Computed values

Crystal  Case  Theory  Ge-C distance (forming bond) [Å]  Ge-C Mayer bond order (forming bond)
transition state of the gas-phase ligand exchange Ni(CH2CHCH2)Cp + GeH4 → NiHCp + GeH3CH2CHCH2  on the triplet potential energy surface  ωB97X-D3(BJ)  2.21  0.62